compound & symmetry & system & method & remark & specific surface energy [J m-2] \\
\hline
InGa2PAs2 & P3m1 & (11-20) surface, 6.1 Å film & PBE+D3(BJ) & doubtful: it includes the strain energy of another functional's geometry & 0.76 \\
WZ AlAs (10$\bar{1}$0) surface & - & d$_{slab}$ = 10.4 Å & PET-MAD-S 1.6 (machine-learned potential) & - & 0.75 \\